Compound, Space group, Theory, Remark, Energy barrier for dissociating gaseous H2 on the surface (r²SCAN) [eV], r²SCAN co-adsorption energy of adjacent H2 fragments [eV]
half-Heusler MgNiSb (110) surface, "F-43m, No. 216", r²SCAN, "on (110), nearest to Ni", 0.04, -0.54